First-principles data

MgTiO2F2 [Pc]; r2SCANh; mean atomic volume 11 Å3/atom
Y3Sb5O12 [I-43m]; r2SCAN; mean atomic volume 16 Å3/atom
intermetallic Zr5Al3 [I4/mcm]; r2SCAN (remark: the magnetic order is undecided); largest site-resolved magnetic moment 0.36 μ_B; magnetization 0.18 T; Fermi-level spin polarization magnitude 31 %; lowest energy among non-FM spin configurations, referenced to FM 0.0 meV per magnetic atom
Cs2LiTaO4 (cesium lithium tantalum oxide) [Cmc21]; r2SCANh; electronic contribution to the dielectric constant 2.77; min ω_opt(Γ) 37 1/cm; ω_max(Γ) with LO–TO splitting 884 1/cm